Q: What does DFT (LDA) give for the neutral H interstitial in Al12Mo (Im-3, #204) (26-atom cell)?
A: The electronic DOS in a window of about ±0.4 eV centered on the Fermi energy is 0.300 states/eV per atom.

Q: What does DFT-HSE06 give for a (010)-oriented Ge2N2O surface (Cmc2_1, #36) (11.7 Å film)?
A: The electron affinity χ is 4.43 eV.